HSE06 predicts that substitutional Cu (CuSi) in diamond cubic elemental silicon (charge +1, spin 1, about C3v symmetry, nucleus: Si with 4 Si at 2.35 to 2.36 Å, 3.85 Å from the atom with the most spin, mean of 6 alike) (remark: the ground state is unsure) has a net spin on the atom (in its Voronoi cell) of 0.036 electrons, a net s spin on the atom (in its PAW sphere) of 0.001 electrons, a net p spin on the atom (in its PAW sphere) of 0.012 electrons and a net d spin on the atom (in its PAW sphere) of 0.003 electrons. PBEsol on HSE06 geometries predicts that Al on Si's site next to interstitial H in β-Si3N4 (P63/m) (charge -1, spin 1/2, about Cs symmetry, nucleus: Si with 4 N at 1.70 to 1.75 Å, 3.0 Å from the atom with the most spin, mean of 2 alike) (remark: this charge is never the stable one) has a net spin on the atom (in its Voronoi cell) of 0.002 electrons.